Calculated properties

r2SCAN predicts that substitutional Pt on the Ni site (8-fold site) in Ti3Ni4 in R-3, #148 (1 in 16) has a unit-cell parameter a of 11.22 Å, a c-axis lattice parameter of 5.037 Å, an average of the 8 shortest interatomic distances from the doping site of 2.583 Å and a relative change in volume per atom of 1.704 %.
PBEsol gives HfTi2Pt2NiAl3 in Amm2, #38 a bulk modulus B0 of 166 GPa.